MnNi₄Be₂Ga [No. 129]
functional: DFT-r2SCAN
remark: the magnetic order is undecided
maximum local moment m_max: 3.58 μB
magnetisation μ0M: 0.00 T
magnitude of the spin polarization at the Fermi level: 0.00 %
E(lowest non-FM order) − E(FM): -3 meV per magnetic atom

Mn₇Co₉B₄ [No. 65]
functional: DFT-r2SCAN
maximum local moment m_max: 3.38 μB
magnetisation μ0M: 1.33 T
magnitude of the spin polarization at the Fermi level: 47 %
E(lowest non-FM order) − E(FM): -31 meV per magnetic atom

Sc₂Cr₃S₁₂ [No. 12]
functional: DFT-r2SCAN
maximum local moment m_max: 2.81 μB
magnetisation μ0M: 0.00 T
E(lowest non-FM order) − E(FM): -3 meV per magnetic atom

Co₃NiCu₆ [No. 160]
functional: DFT-r2SCAN
remark: the magnetic order is undecided
maximum local moment m_max: 1.99 μB
E(lowest non-FM order) − E(FM): -2 meV per magnetic atom

Ni₂Pd₇Sb [No. 12]
functional: DFT-r2SCAN
remark: the magnetic order is undecided
maximum local moment m_max: 1.16 μB
magnetisation μ0M: 0.22 T
magnitude of the spin polarization at the Fermi level: 57 %
E(lowest non-FM order) − E(FM): 0.0 meV per magnetic atom

TcClF₃ [No. 176]
functional: r²SCAN+rVV10
maximum local moment m_max: 1.50 μB
magnetisation μ0M: 0.00 T
E(lowest non-FM order) − E(FM): -46 meV per magnetic atom

Ge₂TcO₆ [No. 14]
functional: DFT-r2SCAN
maximum local moment m_max: 1.34 μB
magnetisation μ0M: 0.00 T
E(lowest non-FM order) − E(FM): -170 meV per magnetic atom

Na₂CuSiO₄ [No. 84]
functional: r²SCAN+U
maximum local moment m_max: 0.68 μB
magnetisation μ0M: 0.12 T
E(lowest non-FM order) − E(FM): 2 meV per magnetic atom

SnNb2O5 [P1]
functional: r²SCAN+rVV10
maximum local moment m_max: 0.06 μB
magnetisation μ0M: 0.00 T
magnitude of the spin polarization at the Fermi level: 65 %
E(lowest non-FM order) − E(FM): 7 meV per magnetic atom

Fe₆CoRh₂ [No. 139]
functional: DFT-r2SCAN
maximum local moment m_max: 3.15 μB
magnetisation μ0M: 2.24 T
magnitude of the spin polarization at the Fermi level: 49 %
E(lowest non-FM order) − E(FM): 83 meV per magnetic atom

VCu [No. 57]
functional: DFT-r2SCAN
maximum local moment m_max: 1.33 μB
magnetisation μ0M: 0.00 T
magnitude of the spin polarization at the Fermi level: 0.00 %
E(lowest non-FM order) − E(FM): -39 meV per magnetic atom

Mo2Fe2IrPt2 [I4/mmm]
functional: DFT-r2SCAN
remark: the magnetic order is undecided
maximum local moment m_max: 3.20 μB
magnetisation μ0M: 0.77 T
magnitude of the spin polarization at the Fermi level: 19 %
E(lowest non-FM order) − E(FM): 1 meV per magnetic atom